Simulation summary

At the GGA-PBEsol level, HfO2:La (Pca2₁, 6.25% cation-site substitution, 1.56% of O sites vacant for charge balance) ((001) film, equibiaxial strain +2%, one SQS realization, cell contents Hf30La2O63) (remark: not checked against measurements) shows an average clamped static dielectric constant of 26.1, an ε⊥ (static, normal to the film plane, fixed strain) of 26.4, an average ion-clamped dielectric constant ε∞ of 5.09, a static relative permittivity εr along the long axis a at constant strain of 22.5, an εb at fixed strain (static) of 29.3 and a κ along the polar axis c (static, fixed strain) of 26.4.

At the ωB97M-V/SMD//B3LYP-D4 level, the Hf-O bond-breaking reaction in wet etching of Hf silicate by aqueous HCl (cluster model HfF3-OSi(OH)3) (explicit solvation by 3 extra waters, 1 molar etchant in preassociated form, bond from metal to entering group formed first) (remark: this method missed its lab check; the metal has fewer neighbors than in many solids, so may react far more easily than its film; the metal may hold too few waters; ωB97M-V's barriers on metals are below measured ones; forms with a further bridge, which can be much lower, were left out) shows a gas-phase electronic component of the free-energy barrier at 25 °C of 78.4 kJ mol⁻¹, an implicit solvation contribution to the free energy barrier at 25 °C of -57.4 kJ mol⁻¹, a vibrational zero-point term in the activation Gibbs energy at T = 25 °C of 0.2 kJ mol⁻¹, a thermal enthalpy contribution to ΔG‡ at 25 °C of -1.5 kJ mol⁻¹ and an entropic contribution (−TΔS‡) to the Gibbs free energy of activation at 25 °C of 4.4 kJ mol⁻¹.

At the HSE06 on r²SCAN geometries level, a Zn atom (bonded to 4 O; 3.68 Å from the defect) at an O vacancy (charge +2; the missing O was bonded to 1 In and 3 Zn; nearest metals Zn at 2.0 Å, Zn at 2.3 Å, In at 2.6 Å, Zn at 2.7 Å and Zn at 3.3 Å) in amorphous In-Zn mixed oxide with a molar In-to-Zn ratio of 1:3 (remark: such values missed their lab check; a learned potential made the glass) shows a C_Q(⁶⁷Zn) of 30.9 MHz.

At the PBEsol + Boltzmann transport with a constant mean free path level, tetragonal LaPtGe (space group I41md, #109) (DFT-r2SCAN optimised crystal structure) (remark: the same calculation in r2SCAN missed its lab check) shows an initial slope dρ_H/dB of the ordinary Hall resistivity for B ∥ a at 295 K (negative if electron-like) of 3.28 ×10⁻¹⁰ m³/C, a low-field ordinary Hall coeff. (295 K, B ∥ c, n-type negative) of -0.302 ×10⁻¹⁰ m³/C and an ordinary Hall coefficient R0 in the weak-field limit at 295 K, averaged over directions (negative for electron-like carriers) of 2.09 ×10⁻¹⁰ m³/C.